crystal & space group & method & result \\
\hline
PbSi4C5 & Cm & GFN1-xTB (tight binding) & computed E$_{g}$^dir 2.055 eV \\
In4AsP3S8Se8 & C2 & r²SCAN & lattice parameter along the a axis 18.42 Å; b lattice parameter 9.353 Å; c-axis length 8.401 Å; ρ 3.847 g/cm³; mean NN distance 2.205 Å; β (conventional cell) 115.3 degrees \\